Compound	System	Theory	Remark	Energetically favoured charge state with E<sub>F</sub> at the top of the GaN valence band [e]	Stable charge state for the Fermi level at the GaN conduction band minimum [e]
F on N's site with added H near the interface of Si3N4 on the polar faces of GaN	1.2 Å into the GaN from interface 1, the Ga face, (0001), of GaN against Si3N4	DFT-r2SCAN	one site in one model; shallow levels aren't counted; its depth differs with its charge	3	1
N substituting for O near the SiO<sub>2</sub>/GaN interfaces on both polar faces	5.8 Å into the amorphous SiO2 from interface 1, the Ga face, (0001), of GaN against SiO2, at a site bonded to 2 Si	DFT-r2SCAN	one site in one model; shallow levels aren't counted	0.00	-1
an N vacancy near the interface of Al2SiO5 on GaN(0001)	6.1 Å into the GaN from interface 2, the N face, (000-1), of GaN against Al2SiO5, at a site bonded to 4 Ga	DFT-HSE06	one site in one model; shallow levels aren't counted	3	1
Ga vacancy near the pseudomorphic Al<sub>0.25</sub>Ga<sub>0.75</sub>N/GaN(0001) interface	1.0 Å into the GaN from interface 1, the Ga face, (0001), of GaN against Al0.25Ga0.75N, at a site bonded to 4 N	TASK	one site in one model; shallow levels aren't counted; the defect moves or rebonds away from this site; a broken-symmetry spin state	3	-3